{"formula": "baddeleyite-type HfO2", "case": "titanium on the hafnium site, charge +1, spin 1/2, about C1 symmetry, nucleus: Ti with 7 O at 1.88 to 2.24 Å, part of the defect, 2.07 Å from the atom with the most spin", "xc": "HSE", "remark": "not checked against measurements", "nuclear quadrupole coupling constant C_Q of ⁴⁷Ti [MHz]": 11.4, "EFG asymmetry parameter η": 0.12}
{"formula": "Mg-Hf co-doped wurtzite GaN with 8.33% Mg and 8.33% Hf on the cation sites", "case": "stress-free, one quasi-random Ga40Mg4Hf4N48 cell, single domain", "xc": "r²SCAN", "remark": "not checked against measurements", "e33 [C m⁻²]": 1.17, "e31 [C m⁻²]": -0.46, "e15 [C m⁻²]": -0.27, "effective e31 of a clamped film [C m⁻²]": -0.84}
{"formula": "initially bare Al(111), after adsorbing 29.0 F per nm²", "case": "0.83 nm² cell", "xc": "r2SCAN+rVV10", "remark": "a rebuilt layer, which a real surface needn't reach", "⟨Q_Bader⟩ for added F bound to 2 Al, the highest of which is more than 0.6 Å above it [e]": -0.89, "mean bonded F–Al interatomic distance for introduced fluorine (coordinated by 2 Al, at least one exceeding its height by more than 0.6 Å) [Å]": 1.819}
{"formula": "the second intermediate in the aqueous cleavage of the Si-N bond of Si(NH2)F2-NH2 (a cluster model of silicon nitride) by HF with H3O⁺", "case": "3 further explicit waters, etchant at 1 mol/L, its parts already together, associative path; at this point: adduct", "xc": "B3LYP-D4/C-PCM", "Si–N distance to the leaving group [Å]": 1.948}
{"formula": "the reaction Al(C2H5)F2* → AlF2* + C2H5* on Al-terminated Al3Ta(110)", "xc": "harmonic transition-state theory on r2SCAN+rVV10//rev-vdW-DF2", "remark": "the same calculation in rev-vdW-DF2 missed its lab check on barriers", "200 °C forward rate constant, log10(k/s⁻¹)": 2.5, "300 °C forward rate constant, log10(k/s⁻¹)": 4.3, "400 °C forward rate constant, log10(k/s⁻¹)": 5.6, "log10 of the site-normalized backward rate constant in s⁻¹ at unit coverages, 300 °C": 11.5, "log10 of the reactive sticking probability at 300 °C": 0.0}
{"formula": "reactant complex of the gas-phase reaction Ru(EtCp)(dmpd) + C6H5OH → Ru(OC6H5)(EtCp) + Hdmpd", "case": "singlet; second reactant: a molecular model of a phenolic hydroxyl; surface modeled: an oxidised carbon mask, or a resist; Hdmpd: 2,4-dimethyl-1,3-pentadiene, dmpd: 2,4-dimethylpentadienyl", "xc": "ωB97X-D3(BJ)", "Ru–C distance (bond broken in the reaction) [Å]": 2.14, "Ru-C Mayer bond order (bond broken by the reaction)": 2.96, "H–O distance (bond broken in the reaction) [Å]": 0.98, "H-O Mayer bond order (bond broken by the reaction)": 0.89, "Ru–O separation for the bond created by the reaction [Å]": 3.55, "Mayer bond order of the Ru–O bond formed in the reaction": 0.00}
{"formula": "α-cristobalite SiO2(101) with 4.9 single silanols per nm²", "case": "reaction O-Hf(NEtMe)3* + Me2NNH2 → O-Hf(NEtMe)2(NHNMe2)* + HNEtMe (co-reactant's ligand exchange; following O-H* + Hf(NEtMe)4 → O-Hf(NEtMe)3* + HNEtMe; the grafted Hf is bonded to one O and one OH of the surface), 1.63 nm² cell", "xc": "RPBE//r2SCAN+rVV10", "remark": "not checked against measurements", "E_ads before reaction (negative = bound) [eV]": -0.02, "reaction energy with both reactants and products at infinite separation [eV]": 0.16, "E_rxn at the most stable site found (separated products vs. separated reactants) [eV]": -0.40, "product-complex energy relative to the separated reactants (products adsorbed, not yet desorbed) [eV]": 1.41, "desorption energy of the gaseous product [eV]": -1.25}
{"formula": "CHCCH adsorbed on Rh(111)", "xc": "rev-vdW-DF2", "adsorbate net charge from Bader charge analysis [e]": -0.38, "ΔΦ (after minus before adsorption) at one adsorbate per 1.01 nm² [eV]": -0.47, "largest harmonic frequency of the adsorbed species [cm^-1]": 3044}